First-principles data

Task: estimate the r2SCAN result for ScTi2N2 [C2/m, monoclinic] (spin-orbit: if heavy).
Answer: line resistivity at 8 nm linewidth and 300 K (square cross-section, r2SCAN with any spin-orbit coupling correction) 62.9 μΩ cm

Task: estimate the r2SCAN result for Sc4AsS3 [I4/mmm, tetragonal].
Answer: line resistivity at 8 nm linewidth and 300 K (square cross-section, r2SCAN with any spin-orbit coupling correction) 34.8 μΩ cm, τ_Drude (300 K, r2SCAN, SOC-corrected where applicable) 6.4 fs, electrical resistivity due to phonon scattering at 77 K in the Ziman approximation, using r2SCAN with any correction for spin-orbit interaction 3.54 μΩ cm, ħω_p (r2SCAN, incl. any SOC correction) 5.44 eV, temperature coefficient of the phonon-limited resistivity at 300 K (r2SCAN, with any spin-orbit correction) 0.370 % per K and resistivity anisotropy ρ_max/ρ_min (r2SCAN, with any spin-orbit correction) 1.03

Task: estimate the r2SCAN result for TiNb5C5 [Cm, monoclinic] (spin-orbit: if heavy).
Answer: line resistivity at 8 nm linewidth and 300 K (square cross-section, r2SCAN with any spin-orbit coupling correction) 48.8 μΩ cm

Q: What does r2SCAN give for ScMoB4 [Pmma, orthorhombic] (spin-orbit: if heavy)?
A: The line resistivity at 8 nm linewidth and 300 K (square cross-section, r2SCAN with any spin-orbit coupling correction) is 30.6 μΩ cm.

Task: estimate the r2SCAN result for Cu8As [I4/mmm].
Answer: line resistivity at 8 nm linewidth and 300 K (square cross-section, r2SCAN with any spin-orbit coupling correction) 17.7 μΩ cm, τ_Drude (300 K, r2SCAN, SOC-corrected where applicable) 12.9 fs, resistivity due to phonon scattering at 77 K, calculated with Ziman's formula 1.67 μΩ cm, ħω_p (r2SCAN, incl. any SOC correction) 6.27 eV, temperature coefficient of the phonon-limited resistivity at 300 K (r2SCAN, with any spin-orbit correction) 0.355 % per K and resistivity anisotropy ρ_max/ρ_min (r2SCAN, with any spin-orbit correction) 1.18

Task: estimate the r2SCAN result for Mo2C [P-31m, trigonal].
Answer: line resistivity at 8 nm linewidth and 300 K (square cross-section, r2SCAN with any spin-orbit coupling correction) 58.7 μΩ cm, τ_Drude (300 K, r2SCAN, SOC-corrected where applicable) 4.6 fs, resistivity due to phonon scattering at 77 K, calculated with Ziman's formula 6.64 μΩ cm, ħω_p (r2SCAN, incl. any SOC correction) 4.70 eV, temperature coefficient of the phonon-limited resistivity at 300 K (r2SCAN, with any spin-orbit correction) 0.391 % per K and resistivity anisotropy ρ_max/ρ_min (r2SCAN, with any spin-orbit correction) 1.03

Q: What does r2SCAN give for CaY2Pd3Al3 [Amm2, orthorhombic]?
A: The line resistivity at 8 nm linewidth and 300 K (square cross-section, r2SCAN with any spin-orbit coupling correction) is 27.1 μΩ cm, the τ_Drude (300 K, r2SCAN, SOC-corrected where applicable) is 8.3 fs, the electrical resistivity due to phonon scattering at 77 K in the Ziman approximation, using r2SCAN with any correction for spin-orbit interaction is 6.76 μΩ cm, the ħω_p (r2SCAN, incl. any SOC correction) is 3.96 eV, the phonon-limited temperature coefficient of resistivity α (300 K) is 0.356 % per K and the resistivity anisotropy ρ_max/ρ_min (r2SCAN, with any spin-orbit correction) is 2.76.

Q: What does r2SCAN give for Sc6GeS3 [C2/m, monoclinic] (spin-orbit: if heavy)?
A: The line resistivity at 8 nm linewidth and 300 K (square cross-section, r2SCAN with any spin-orbit coupling correction) is 60.0 μΩ cm.

Task: estimate the r2SCAN result for Sc3GeSe2 [Immm, orthorhombic].
Answer: line resistivity at 8 nm linewidth and 300 K (square cross-section, r2SCAN with any spin-orbit coupling correction) 30.0 μΩ cm, τ_Drude (300 K, r2SCAN, SOC-corrected where applicable) 16.0 fs, electrical resistivity due to phonon scattering at 77 K in the Ziman approximation, using r2SCAN with any correction for spin-orbit interaction 2.28 μΩ cm, r2SCAN plasma frequency 3.95 eV, temperature coefficient of the phonon-limited resistivity at 300 K (r2SCAN, with any spin-orbit correction) 0.379 % per K and resistivity anisotropy ρ_max/ρ_min (r2SCAN, with any spin-orbit correction) 1.22

Q: What does r2SCAN give for ZrGeSi [Cmcm, orthorhombic]?
A: The line resistivity at 8 nm linewidth and 300 K (square cross-section, r2SCAN with any spin-orbit coupling correction) is 42.4 μΩ cm, the τ_Drude (300 K, r2SCAN, SOC-corrected where applicable) is 21.9 fs, the electrical resistivity due to phonon scattering at 77 K in the Ziman approximation, using r2SCAN with any correction for spin-orbit interaction is 2.34 μΩ cm, the ħω_p (r2SCAN, incl. any SOC correction) is 3.30 eV, the temperature coefficient of the phonon-limited resistivity at 300 K (r2SCAN, with any spin-orbit correction) is 0.386 % per K and the resistivity anisotropy ρ_max/ρ_min (r2SCAN, with any spin-orbit correction) is 3.81.

Task: estimate the r2SCAN result for Sr2Cu5Al5 [Cmmm, orthorhombic] (spin-orbit: if heavy).
Answer: line resistivity at 8 nm linewidth and 300 K (square cross-section, r2SCAN with any spin-orbit coupling correction) 24.7 μΩ cm

Task: estimate the r2SCAN result for ScMg2Rh3 [P4/mmm, tetragonal] (spin-orbit: if heavy).
Answer: line resistivity at 8 nm linewidth and 300 K (square cross-section, r2SCAN with any spin-orbit coupling correction) 12.5 μΩ cm

Q: What does r2SCAN give for Sc2GeAs [Cmcm]?
A: The line resistivity at 8 nm linewidth and 300 K (square cross-section, r2SCAN with any spin-orbit coupling correction) is 38.2 μΩ cm, the τ_Drude (300 K, r2SCAN, SOC-corrected where applicable) is 16.6 fs, the electrical resistivity due to phonon scattering at 77 K in the Ziman approximation, using r2SCAN with any correction for spin-orbit interaction is 4.61 μΩ cm, the r2SCAN plasma frequency is 2.92 eV, the temperature coefficient of the phonon-limited resistivity at 300 K (r2SCAN, with any spin-orbit correction) is 0.373 % per K and the resistivity anisotropy ρ_max/ρ_min (r2SCAN, with any spin-orbit correction) is 2.34.

Q: What does r2SCAN give for CrB-type ScSi?
A: The line resistivity at 8 nm linewidth and 300 K (square cross-section, r2SCAN with any spin-orbit coupling correction) is 13.5 μΩ cm, the τ_Drude (300 K, r2SCAN, SOC-corrected where applicable) is 17.2 fs, the electrical resistivity due to phonon scattering at 77 K in the Ziman approximation, using r2SCAN with any correction for spin-orbit interaction is 1.43 μΩ cm, the ħω_p (r2SCAN, incl. any SOC correction) is 4.01 eV, the temperature coefficient of the phonon-limited resistivity at 300 K (r2SCAN, with any spin-orbit correction) is 0.411 % per K and the resistivity anisotropy ρ_max/ρ_min is 5.42.

Task: estimate the r2SCAN result for MoSi2-type Ti2Zn.
Answer: line resistivity at 8 nm linewidth and 300 K (square cross-section, r2SCAN with any spin-orbit coupling correction) 52.8 μΩ cm, τ_Drude (300 K, r2SCAN, SOC-corrected where applicable) 7.1 fs, electrical resistivity due to phonon scattering at 77 K in the Ziman approximation, using r2SCAN with any correction for spin-orbit interaction 6.51 μΩ cm, ħω_p (r2SCAN, incl. any SOC correction) 3.88 eV, temperature coefficient of the phonon-limited resistivity at 300 K (r2SCAN, with any spin-orbit correction) 0.372 % per K and resistivity anisotropy ρ_max/ρ_min 1.37

Task: estimate the r2SCAN result for YZr2N2 [Immm, orthorhombic].
Answer: line resistivity at 8 nm linewidth and 300 K (square cross-section, r2SCAN with any spin-orbit coupling correction) 40.0 μΩ cm, τ_Drude (300 K, r2SCAN, SOC-corrected where applicable) 7.9 fs, electrical resistivity due to phonon scattering at 77 K in the Ziman approximation, using r2SCAN with any correction for spin-orbit interaction 3.38 μΩ cm, ħω_p (r2SCAN, incl. any SOC correction) 4.10 eV, temperature coefficient of the phonon-limited resistivity at 300 K (r2SCAN, with any spin-orbit correction) 0.424 % per K and resistivity anisotropy ρ_max/ρ_min 1.56

Q: What does r2SCAN give for Y2AsSe [R-3m, rhombohedral] (spin-orbit: if heavy)?
A: The line resistivity at 8 nm linewidth and 300 K (square cross-section, r2SCAN with any spin-orbit coupling correction) is 39.2 μΩ cm.

Task: estimate the r2SCAN result for Ca2ZnSi [Amm2] (spin-orbit: if heavy).
Answer: line resistivity at 8 nm linewidth and 300 K (square cross-section, r2SCAN with any spin-orbit coupling correction) 45.3 μΩ cm and ρph(300 K) × density 99.1 μΩ cm g/cm³

Q: What does r2SCAN give for Zr6N5 [C2/m]?
A: The line resistivity at 8 nm linewidth and 300 K (square cross-section, r2SCAN with any spin-orbit coupling correction) is 53.8 μΩ cm, the τ_Drude (300 K, r2SCAN, SOC-corrected where applicable) is 7.9 fs, the electrical resistivity due to phonon scattering at 77 K in the Ziman approximation, using r2SCAN with any correction for spin-orbit interaction is 3.61 μΩ cm, the ħω_p (r2SCAN, incl. any SOC correction) is 3.82 eV, the phonon-limited temperature coefficient of resistivity α (300 K) is 0.439 % per K and the resistivity anisotropy ρ_max/ρ_min (r2SCAN, with any spin-orbit correction) is 1.42.

Q: What does r2SCAN give for Zr2AlGe [P21/m, monoclinic]?
A: The line resistivity at 8 nm linewidth and 300 K (square cross-section, r2SCAN with any spin-orbit coupling correction) is 22.0 μΩ cm, the τ_Drude (300 K, r2SCAN, SOC-corrected where applicable) is 16.6 fs, the electrical resistivity due to phonon scattering at 77 K in the Ziman approximation, using r2SCAN with any correction for spin-orbit interaction is 3.09 μΩ cm, the ħω_p (r2SCAN, incl. any SOC correction) is 3.61 eV, the temperature coefficient of the phonon-limited resistivity at 300 K (r2SCAN, with any spin-orbit correction) is 0.374 % per K and the resistivity anisotropy ρ_max/ρ_min is 3.35.

Q: What does r2SCAN give for ScZr3N4 [Pm-3m, cubic]?
A: The line resistivity at 8 nm linewidth and 300 K (square cross-section, r2SCAN with any spin-orbit coupling correction) is 20.2 μΩ cm, the τ_Drude (300 K, r2SCAN, SOC-corrected where applicable) is 6.5 fs, the resistivity due to phonon scattering at 77 K, calculated with Ziman's formula is 0.96 μΩ cm, the ħω_p (r2SCAN, incl. any SOC correction) is 7.72 eV, the temperature coefficient of the phonon-limited resistivity at 300 K (r2SCAN, with any spin-orbit correction) is 0.446 % per K and the resistivity anisotropy ρ_max/ρ_min (r2SCAN, with any spin-orbit correction) is 1.00.

Q: What does r2SCAN give for TiVP [Pnma, orthorhombic]?
A: The line resistivity at 8 nm linewidth and 300 K (square cross-section, r2SCAN with any spin-orbit coupling correction) is 56.3 μΩ cm, the τ_Drude (300 K, r2SCAN, SOC-corrected where applicable) is 19.0 fs, the electrical resistivity due to phonon scattering at 77 K in the Ziman approximation, using r2SCAN with any correction for spin-orbit interaction is 2.29 μΩ cm, the ħω_p (r2SCAN, incl. any SOC correction) is 2.75 eV, the temperature coefficient of the phonon-limited resistivity at 300 K (r2SCAN, with any spin-orbit correction) is 0.421 % per K and the resistivity anisotropy ρ_max/ρ_min is 1.35.

Q: What does the Boltzmann equation for a metal (on r2SCAN's electron-phonon coupling, with PBEsol's spin-orbit correction) give for GeSbTe3 [R3m, rhombohedral]?
A: The line resistivity at 8 nm linewidth and 300 K (square cross-section, r2SCAN with any spin-orbit coupling correction) is 68.8 μΩ cm, the τ_Drude (300 K, r2SCAN, SOC-corrected where applicable) is 6.7 fs, the resistivity anisotropy ρ_max/ρ_min is 2.40 and the electrical resistivity due to phonon scattering at 300 K along the least resistive direction is 48.21 μΩ cm.

Task: estimate the r2SCAN result for Zr3In2Al [P4/mmm].
Answer: line resistivity at 8 nm linewidth and 300 K (square cross-section, r2SCAN with any spin-orbit coupling correction) 20.0 μΩ cm, τ_Drude (300 K, r2SCAN, SOC-corrected where applicable) 12.2 fs, electrical resistivity due to phonon scattering at 77 K in the Ziman approximation, using r2SCAN with any correction for spin-orbit interaction 2.95 μΩ cm, ħω_p (r2SCAN, incl. any SOC correction) 4.61 eV, temperature coefficient of the phonon-limited resistivity at 300 K (r2SCAN, with any spin-orbit correction) 0.362 % per K and resistivity anisotropy ρ_max/ρ_min (r2SCAN, with any spin-orbit correction) 3.79

Task: estimate the r2SCAN result for Y5Mg4Ru4 [I4/mmm] (spin-orbit: if heavy).
Answer: line resistivity at 8 nm linewidth and 300 K (square cross-section, r2SCAN with any spin-orbit coupling correction) 16.1 μΩ cm

Q: What does r2SCAN give for Ti2AlN [P63/mmc, hexagonal]?
A: The line resistivity at 8 nm linewidth and 300 K (square cross-section, r2SCAN with any spin-orbit coupling correction) is 29.0 μΩ cm, the τ_Drude (300 K, r2SCAN, SOC-corrected where applicable) is 17.6 fs, the electrical resistivity due to phonon scattering at 77 K in the Ziman approximation, using r2SCAN with any correction for spin-orbit interaction is 0.95 μΩ cm, the ħω_p (r2SCAN, incl. any SOC correction) is 3.94 eV, the phonon-limited temperature coefficient of resistivity α (300 K) is 0.456 % per K and the resistivity anisotropy ρ_max/ρ_min (r2SCAN, with any spin-orbit correction) is 1.51.

Q: What does r2SCAN give for Zr4RhSi [P4/mcc, tetragonal]?
A: The line resistivity at 8 nm linewidth and 300 K (square cross-section, r2SCAN with any spin-orbit coupling correction) is 79.3 μΩ cm, the τ_Drude (300 K, r2SCAN, SOC-corrected where applicable) is 6.1 fs, the electrical resistivity due to phonon scattering at 77 K in the Ziman approximation, using r2SCAN with any correction for spin-orbit interaction is 19.96 μΩ cm, the ħω_p (r2SCAN, incl. any SOC correction) is 2.71 eV, the temperature coefficient of the phonon-limited resistivity at 300 K (r2SCAN, with any spin-orbit correction) is 0.353 % per K and the resistivity anisotropy ρ_max/ρ_min is 2.09.

Q: What does r2SCAN give for α-ThSi2-type LaSi2?
A: The line resistivity at 8 nm linewidth and 300 K (square cross-section, r2SCAN with any spin-orbit coupling correction) is 36.3 μΩ cm, the τ_Drude (300 K, r2SCAN, SOC-corrected where applicable) is 8.9 fs, the electrical resistivity due to phonon scattering at 77 K in the Ziman approximation, using r2SCAN with any correction for spin-orbit interaction is 2.82 μΩ cm, the ħω_p (r2SCAN, incl. any SOC correction) is 4.96 eV, the temperature coefficient of the phonon-limited resistivity at 300 K (r2SCAN, with any spin-orbit correction) is 0.385 % per K and the resistivity anisotropy ρ_max/ρ_min is 1.08.

Q: What does r2SCAN give for LiPdAl2 [Fm-3m]?
A: The line resistivity at 8 nm linewidth and 300 K (square cross-section, r2SCAN with any spin-orbit coupling correction) is 15.8 μΩ cm, the τ_Drude (300 K, r2SCAN, SOC-corrected where applicable) is 16.0 fs, the electrical resistivity due to phonon scattering at 77 K in the Ziman approximation, using r2SCAN with any correction for spin-orbit interaction is 0.69 μΩ cm, the r2SCAN plasma frequency is 7.27 eV, the temperature coefficient of the phonon-limited resistivity at 300 K (r2SCAN, with any spin-orbit correction) is 0.394 % per K and the resistivity anisotropy ρ_max/ρ_min (r2SCAN, with any spin-orbit correction) is 1.00.

Task: estimate the r2SCAN result for Sc3AsS2 [P-3m1, trigonal] (spin-orbit: if heavy).
Answer: line resistivity at 8 nm linewidth and 300 K (square cross-section, r2SCAN with any spin-orbit coupling correction) 42.7 μΩ cm

Task: estimate the r2SCAN result for LaRhP [I41md, tetragonal].
Answer: line resistivity at 8 nm linewidth and 300 K (square cross-section, r2SCAN with any spin-orbit coupling correction) 77.6 μΩ cm, τ_Drude (300 K, r2SCAN, SOC-corrected where applicable) 6.6 fs, electrical resistivity due to phonon scattering at 77 K in the Ziman approximation, using r2SCAN with any correction for spin-orbit interaction 12.24 μΩ cm, ħω_p (r2SCAN, incl. any SOC correction) 3.22 eV, temperature coefficient of the phonon-limited resistivity at 300 K (r2SCAN, with any spin-orbit correction) 0.359 % per K and resistivity anisotropy ρ_max/ρ_min (r2SCAN, with any spin-orbit correction) 1.37

Task: estimate the r2SCAN result for Y5Ge3 [P63/mcm, hexagonal].
Answer: line resistivity at 8 nm linewidth and 300 K (square cross-section, r2SCAN with any spin-orbit coupling correction) 146.4 μΩ cm, τ_Drude (300 K, r2SCAN, SOC-corrected where applicable) 14.6 fs, resistivity due to phonon scattering at 77 K, calculated with Ziman's formula 21.91 μΩ cm, ħω_p (r2SCAN, incl. any SOC correction) 1.65 eV, temperature coefficient of the phonon-limited resistivity at 300 K (r2SCAN, with any spin-orbit correction) 0.354 % per K and resistivity anisotropy ρ_max/ρ_min (r2SCAN, with any spin-orbit correction) 1.05